When cubic NF<sub>3</sub> (#217) is calculated with r2SCAN+rVV10, the volume is 14 Å³ per atom.
We ran r2SCAN on monoclinic NbP<sub>2</sub> (#12) and found that its volume is 16 Å³ per atom.